Simulation summary

When Co substituting for Cr (next to 2 Cr and 6 V) in V3Cr3Mn2 in Pmmm (1 in 12) is calculated with DFT (r2SCAN) (remark: doubtful), the electron spin polarization in an energy window around E_F is -42.47 %, the total spin magnetic moment of the cell is 0.519 μ_B and the maximum local spin moment is 2.745 μ_B.

We ran hybrid DFT (HSE06) on hexagonal Y3Pd2Sn3 in P-62m, #189 and found that its density of states N(E) averaged over approximately E_F ± 0.2 eV is 0.436 states/eV per atom.

When orthorhombic Mn2ZrCSi in Cmcm, #63 is calculated with rev-vdW-DF2, the density of states N(E) averaged over approximately E_F ± 0.4 eV is 0.713 states/eV per atom, the electron spin polarization in an energy window around E_F is -4.17 % and the maximum local spin moment is 0.935 μ_B.

We ran hybrid DFT (HSE06) on Zn substituting for Tl (site 1 of 2) in RbTlBr3 in R-3 (1 in 6) and found that its calculated widest DOS gap near the Fermi level E_F is 1.565 eV and its calculated energy of the lowest unoccupied state relative to the highest occupied state is 0.000 eV.

We ran PET-OMat-S (machine-learned potential) on the Fe_Ir defect in trigonal Ir2Rh7 in P-31m, #162 (substituted fraction x = 1/6) and found that its energy of substitution is -0.02 eV.

We ran DFT (r2SCAN) on the (10-10) surface of Ca3NiIn3Ge2 in P-62m (6.3 Å film) and found that its workfunction is 3.55 eV.

We ran PET-OMat-S (machine-learned potential) on a neutral Ca-on-Pd antisite (site 3 of 3) in Ca6Pd5Ag in Cmmm (36-atom cell, from the pure elements) and found that its formation enthalpy is 1.73 eV.

We ran DFT (LDA) on the V_Si[0] defect (site 6 of 7) in rhombohedral ordered Ge0.0625Si0.9375 in R3, #146 (32-atom supercell) and found that its density of states N(E) averaged over approximately E_F ± 0.4 eV is 0.187 states/eV per atom.

When the (11-20) facet of trigonal CoPt2Ni2Si4 in P3m1, #156 (3.9 Å thick layer) is calculated with PET-OMat-S (machine-learned potential), the γ_surf is 1.35 J/m^2.

We ran vdW-DF3-opt1 on Bi2Te3-type In2Te3 and found that its density of states N(E) averaged over approximately E_F ± 0.4 eV is 0.380 states/eV per atom.

When tetragonal CsKMnCl4Br2 in I-4m2, #119 is calculated with WC (remark: doubtful: it includes the strain energy of another functional's geometry), the energy relative to the composition-weighted average of K2MnCl4Br2 and Cs2MnCl4Br2 in their I4/mmm forms is 5.474 meV atom⁻¹.

When the (10-10) facet of hexagonal TiRhP in P-62m, #189 (21.5 Å thick layer) is calculated with vdW-DF-cx, the workfunction is 3.49 eV.

When the (11-20) facet of trigonal LaYCu2Si2 in P-3m1, #164 (4.1 Å thick layer) is calculated with hybrid DFT (HSE06), the calculated energy band gap is 0.00 eV.

We ran PBEsol+DMFT on the V_Zn[0] defect in tetragonal Pt2NiZn in P4/mmm, #123 (32-atom supercell) and found that its max. long-lived d moment (PM state) is 0.363 μ_B and its largest equal-time local magnetic moment of any d shell is 1.056 μ_B.

When the (010) facet of triclinic Pd5Au4Ag2 in P-1, #2 (4.8 Å thick layer) is calculated with PET-MAD-S 1.6 (machine-learned potential), the γ_surf is 1.35 J/m^2.

When the (001) facet of triclinic V2Mo13 in P-1, #2 (12.7 Å thick layer) is calculated with PET-OMAD-S (machine-learned potential), the γ_surf is 3.37 J/m^2.

When Cl substituting for S (site 1 of 4) in CsCr5S8 in C2/m (6.25% Cl) is calculated with DFT (r2SCAN) (remark: not the ground state), the total spin magnetic moment of the cell is 31 μ_B and the maximum local spin moment is 3.085 μ_B.

We ran hybrid DFT (HSE06) on tetragonal Cs2LiAgBr3Cl in P4mm, #99 and found that its median optical transition energy E_med is 9.926 eV.

We ran r2SCAN+SOC on the (100) facet of tetragonal YbCuAs2 in P4/nmm, #129 (5.8 Å thick layer) and found that its workfunction is 4.48 eV.

When the (100) surface of CaAg2SiSe4 in I222 (14.1 Å film) is calculated with HISS (remark: doubtful: it includes the strain energy of another functional's geometry), the γ_surf is 0.25 J/m^2.

When the V_Pt[0] defect in tetragonal MgWPt2 in P4/mmm, #123 (32-atom supercell) is calculated with hybrid DFT (HSE06), the density of states N(E) averaged over approximately E_F ± 0.4 eV is 0.374 states/eV per atom.

When rhombohedral ZnTe in R-3m, #166 is calculated with DFT (LDA), the reciprocal of the direction-averaged inverse hole effective mass is 0.235 m_0. Measurements on ZnTe (zinc blende, F-43m) find a hole mass of 0.6 m_e (single value).

When the Y_Mg defect in geikielite (MgTiO3) (substituted fraction x = 1/8) is calculated with DFT (r2SCAN), the total spin magnetic moment of the cell is 1 μ_B and the maximum local spin moment is 0.404 μ_B.

We ran DFT (LDA) on tetragonal LiYF4 in I41/a, #88 (remark: doubtful) and found that its reciprocal of the direction-averaged inverse hole effective mass is 8.288 m_0.